Simulation summary

When Tc on Ga's site in 3C-GaP (charge -1, spin 1/2, about C3v symmetry, nucleus: Tc with 4 P at 2.29 to 2.33 Å, part of the defect and with the most spin) is calculated with PBEsol on HSE06 geometries (remark: not checked against measurements), the C_Q(⁹⁹Tc) is 35.3 MHz.
When Tc on Ga's site in wurtzite GaN (P63mc) (charge +2, spin 1, about C3v symmetry, nucleus: Tc with 4 N at 1.90 to 1.92 Å, part of the defect and with the most spin) is calculated with DD-PBE0 on HSE06 geometries (remark: not checked against measurements), the C_Q(⁹⁹Tc) is -3.21 MHz.